First-principles data

YTiIr (space group P4/nmm), 193Ir Mössbauer spectrum / r2SCAN / quadrupole splitting (QS) at the Ir site 0.69 mm/s / zz component of the Ir electric-field-gradient tensor in its principal axis system 4.45 ×10²¹ V/m² / η of the EFG at Ir 0.00
KAuThTe3 (space group Cmcm), 197Au Mössbauer spectrum / r2SCAN+rVV10 / quadrupole splitting (QS) at the Au site -0.49 mm/s / zz component of the Au electric-field-gradient tensor in its principal axis system -4.51 ×10²¹ V/m² / η of the EFG at Au 0.30
MgTi2Co2Ir2Al (space group P-4m2), 193Ir Mössbauer spectrum / r2SCAN / quadrupole splitting (QS) at the Ir site 0.78 mm/s / zz component of the Ir electric-field-gradient tensor in its principal axis system 4.65 ×10²¹ V/m² / η of the EFG at Ir 0.76
LaMg3Ir (space group P2_1/m), 193Ir Mössbauer spectrum / r2SCAN / quadrupole splitting (QS) at the Ir site 5.41 mm/s / zz component of the Ir electric-field-gradient tensor in its principal axis system 32.6 ×10²¹ V/m² / η of the EFG at Ir 0.69
La2AuTe (space group Cmcm), 197Au Mössbauer spectrum / r2SCAN+rVV10 / quadrupole splitting (QS) at the Au site 1.52 mm/s / zz component of the Au electric-field-gradient tensor in its principal axis system 14.3 ×10²¹ V/m² / η of the EFG at Au 0.17
Ba2Ag3Au (space group Fmmm), 197Au Mössbauer spectrum / r2SCAN / quadrupole splitting (QS) at the Au site 2.36 mm/s / zz component of the Au electric-field-gradient tensor in its principal axis system 22.3 ×10²¹ V/m² / η of the EFG at Au 0.02
LaAgAu (space group P-6m2), 197Au Mössbauer spectrum / r2SCAN / quadrupole splitting (QS) at the Au site 3.16 mm/s / zz component of the Au electric-field-gradient tensor in its principal axis system 29.8 ×10²¹ V/m² / η of the EFG at Au 0.00
Ba2Pd4AuIn3 (space group P-4m2), 197Au Mössbauer spectrum / r2SCAN / quadrupole splitting (QS) at the Au site 0.96 mm/s / zz component of the Au electric-field-gradient tensor in its principal axis system 9.10 ×10²¹ V/m² / η of the EFG at Au 0.00
MnFe4IrSi2 (space group P-4m2), 193Ir Mössbauer spectrum / r2SCAN / quadrupole splitting (QS) at the Ir site -0.30 mm/s / zz component of the Ir electric-field-gradient tensor in its principal axis system -1.92 ×10²¹ V/m² / η of the EFG at Ir 0.00
KAuTe (space group Pmma), 197Au Mössbauer spectrum / r2SCAN+rVV10 / quadrupole splitting (QS) at the Au site -4.49 mm/s / zz component of the Au electric-field-gradient tensor in its principal axis system -40.3 ×10²¹ V/m² / η of the EFG at Au 0.56
TlIrBr6 (space group C2/m), 193Ir Mössbauer spectrum / r2SCAN+rVV10 / quadrupole splitting (QS) at the Ir site 2.12 mm/s / zz component of the Ir electric-field-gradient tensor in its principal axis system 13.5 ×10²¹ V/m² / η of the EFG at Ir 0.29
Ca2IrCu (space group P4/mmm), 193Ir Mössbauer spectrum / r2SCAN / quadrupole splitting (QS) at the Ir site 2.06 mm/s / zz component of the Ir electric-field-gradient tensor in its principal axis system 13.4 ×10²¹ V/m² / η of the EFG at Ir 0.00